D022 tantalum trialuminide, biaxial ε∥ = -1%, (001) plane / PBEsol / lowest optical phonon at the zone centre (negative if imaginary) 163.7 cm⁻¹
Cu2GaBS4 (I-4, tetragonal), +4.5% [100] uniaxial strain, lateral dimensions fixed / LC-ωPBE / lowest optical phonon at the zone centre (negative if imaginary) 84.48 cm⁻¹